Computed values

At the PBEsol + Boltzmann transport with a constant relaxation time level, Ba2MgIr4Ge4 [Cmcm] (r2SCAN structure, axes b < a < c) (remark: the same calculation in r2SCAN missed its lab check on Hall coefficients for a constant mean free path; a component's sign depends on the scattering that is assumed; so anisotropic that a polycrystal's value can lie far from the mean) shows an ordinary Hall coefficient R0 at 295 K in a weak field parallel to a (negative for electron-like carriers) of 0.701 ×10⁻¹⁰ m³/C, an ordinary low-field Hall coefficient RH for B ∥ b at 295 K (negative for electrons) of -3.49 ×10⁻¹⁰ m³/C, an ordinary part of the weak-field Hall coefficient at 295 K for H//c (RH < 0 if electron-like) of 10.3 ×10⁻¹⁰ m³/C and an ordinary Hall effect (OHE) coefficient averaged over orientations at 295 K (weak field, negative for electrons) of 2.51 ×10⁻¹⁰ m³/C.